Computed values

We ran r2SCAN on a Zn atom (bonded to 4 O; 3.31 Å from the defect) at an O vacancy holding one H (charge +1; as H on metal; the missing O was bonded to 1 In and 2 Ga; nearest metals Ga at 1.9 Å, Ga at 2.1 Å, In at 2.3 Å, Zn at 2.8 Å and Zn at 3.1 Å) in InGaZnO$_4$ in the amorphous phase (remark: not checked against measurements; a learned potential made the glass; includes a lasting rearrangement of the glass; without the cell's charged background, about 0.2 eV higher per unit of positive charge; with the core hole its sign may differ) and found that its initial-state Zn 1s binding-energy shift (relative to its element's mean in the defect-free film) is 0.18 eV and its initial-state Zn 1s binding-energy shift (relative to the same atom without the defect) is 0.09 eV.
We ran r2SCAN on a Zn atom (bonded to 3 O; 3.07 Å from the defect) at an O vacancy (charge +2; the missing O was bonded to 1 In and 2 Ga; nearest metals In at 2.2 Å, Ga at 3.0 Å, Ga at 3.0 Å, Zn at 3.1 Å and Ga at 3.4 Å) in In-Ga-Zn oxide (amorphous, 1:1:2 metal atomic ratio) (remark: not checked against measurements; a learned potential made the glass; without the cell's charged background, about 0.2 eV higher per unit of positive charge; with the core hole its sign may differ) and found that its initial-state Zn 1s binding-energy shift (relative to its element's mean in the defect-free film) is 0.84 eV and its initial-state Zn 1s binding-energy shift (relative to the same atom without the defect) is 0.23 eV.
When a Zn atom (bonded to 4 O; 3.74 Å from the defect) at interstitial H (charge -1; as H on metal; nearest metals Ga at 1.6 Å, Zn at 2.4 Å, Ga at 3.0 Å, Ga at 3.2 Å and Zn at 3.3 Å) in Ga-Zn-O in the amorphous phase (Ga:Zn at. ratio 1:1) is calculated with r2SCAN (remark: not checked against measurements; a learned potential made the glass; usually not the lowest form at this charge; without the cell's charged background, about 0.2 eV higher per unit of positive charge; with the core hole its sign may differ), the initial-state Zn 1s binding-energy shift (relative to its element's mean in the defect-free film) is 0.14 eV and the initial-state Zn 1s binding-energy shift (relative to the same atom without the defect) is 0.00 eV.
When a Zn atom (bonded to 4 O; 2.97 Å from the defect) at interstitial H (charge -1; as H on metal; nearest metals Zn at 1.6 Å, Zn at 1.8 Å, In at 2.9 Å, Zn at 3.0 Å and In at 3.3 Å) in In-Ga-Zn oxide (amorphous, 1:1:4 metal atomic ratio) is calculated with r2SCAN (remark: not checked against measurements; a learned potential made the glass; usually not the lowest form at this charge; without the cell's charged background, about 0.2 eV higher per unit of positive charge; with the core hole its sign may differ), the initial-state Zn 1s binding-energy shift (relative to its element's mean in the defect-free film) is -0.40 eV and the initial-state Zn 1s binding-energy shift (relative to the same atom without the defect) is -0.37 eV.
When a Zn atom (bonded to 4 O; to 5 O without the defect; 2.57 Å from the defect) at an O vacancy (charge 0; the missing O was bonded to 2 In and 3 Zn; nearest metals Zn at 1.7 Å, In at 2.0 Å, Zn at 2.2 Å, Zn at 2.6 Å and In at 2.6 Å) in In-Zn-O in the amorphous phase (In:Zn at. ratio 1:1) is calculated with r2SCAN (remark: not checked against measurements; a learned potential made the glass; with the core hole its sign may differ), the initial-state Zn 1s binding-energy shift (relative to its element's mean in the defect-free film) is 0.28 eV and the initial-state Zn 1s binding-energy shift (relative to the same atom without the defect) is 0.20 eV.
When a Zn atom (bonded to 4 O; 3.12 Å from the defect) at an O vacancy (charge 0; the missing O was bonded to 2 In and 2 Zn; nearest metals Zn at 1.7 Å, In at 1.8 Å, In at 2.0 Å, Zn at 2.4 Å and Zn at 3.1 Å) in In-Ga-Zn oxide (amorphous, 5:1:6 metal atomic ratio) is calculated with r2SCAN (remark: not checked against measurements; a learned potential made the glass; with the core hole its sign may differ), the initial-state Zn 1s binding-energy shift (relative to its element's mean in the defect-free film) is 0.39 eV and the initial-state Zn 1s binding-energy shift (relative to the same atom without the defect) is 0.02 eV.